Calculated properties

Mo2SbS2 [P21/m, monoclinic] by r2SCAN+rVV10 -> net spin moment 0.00 μ_B/atom
1T-HfTe2 by r²SCAN -> net spin moment 0.00 μ_B/atom
AgHg2Te2I [Cm, monoclinic] by r²SCAN -> net spin moment 0.00 μ_B/atom
LiCoNbSe4 [R3m, rhombohedral] by r²SCAN -> net spin moment 0.00 μ_B/atom
CsPdTlSb2 [Cmcm, orthorhombic] by r2SCAN+rVV10 -> net spin moment 0.00 μ_B/atom
NaLaCu2P2 [P-3m1, trigonal] by r²SCAN -> net spin moment 0.00 μ_B/atom
Cs2Mo2O7 [C2/c, monoclinic] by r²SCAN -> net spin moment 0.00 μ_B/atom
SiP2 [P-421m, tetragonal] by r²SCAN -> net spin moment 0.00 μ_B/atom